crystal; space group; case; method; result
Ba3Ru2IrO9 (01-12) surface; R-3m, no. 166; outermost layer a half layer of O, subsurface BaO; r2SCAN; out-of-plane displacement of outer oxygen atoms (positive away from the slab centre) -0.22 angstrom
TmNiGa (001) surface; Pnma, no. 62; outermost layer Tm, subsurface Ni; r2SCAN; out-of-plane displacement of outer thulium atoms (positive away from the slab centre) -0.18 angstrom